According to DFT-HSE06, B4As3P in P-43m has a magnetization M of 0.00 μ_B/atom.

At the r²SCAN+U level, TaMoO4 in No. 13 shows a magnetization M of 0.00 μ_B/atom.

According to r²SCAN+rVV10, NaNbSe2 in No. 194 has a magnetization M of 0.00 μ_B/atom.

At the DFT-r2SCAN level, LaRhSi in No. 198 shows a magnetization M of 0.00 μ_B/atom.

At the r²SCAN+rVV10 level, ZnInGeN3 in No. 20 shows a magnetization M of 0.00 μ_B/atom.

At the r²SCAN0 level, Cs4Al2O4(O2) in No. 12 shows a magnetization M of 0.00 μ_B/atom.

At the r²SCAN+rVV10 level, Be2TeSe in No. 115 shows a magnetization M of 0.00 μ_B/atom.

According to DFT-r2SCAN, OsSi2 in No. 64 has a magnetization M of 0.00 μ_B/atom.